DFT results

HCOOH(ads) → HCO(ads) + OH(ads) on Ru(10-15) at an acac precoverage of 1.8 nm⁻², 1.69 nm² cell, acac: acetylacetonate by RPBE//rev-vdW-DF2 (remark: the clean surface's value is doubtful; the clean surface's cell may differ in width) → energy of the transition state less that on the clean surface, both relative to the gas 0.24 eV